Computed values

Task: estimate the PBEsol result for Al2Co2CuHfIr2 [P-4m2] (-1.5% isotropic strain within the (001) plane).
Answer: density of states within about 0.2 eV of the Fermi energy 0.428 states/eV per atom, strain energy per atom 4.158 meV per atom and mean in-plane stress (negative in compression) -2.771 GPa

Q: What does LDA give for AgF6Pt [R-3] (external pressure of 8 GPa)?
A: The density of states within about 0.2 eV of the Fermi energy is 0.799 states/eV per atom.

Task: estimate the r²SCAN result for Li6Ni [R-3m].
Answer: density of states within about 0.2 eV of the Fermi energy 0.412 states/eV per atom

Task: estimate the vdW-DF2 result for ordered Sn0.5Ge0.5 [C2/m] (+1.6% (001) biaxial strain, out-of-plane dimension fixed).
Answer: density of states within about 0.2 eV of the Fermi energy 0.058 states/eV per atom